Simulation summary

crystal  symmetry  theory  calculated Eg [eV]
YZn3P3  #194  DFT-HSE06  0.79
AgBi2SbS6  #146  DFT-HSE06  1.29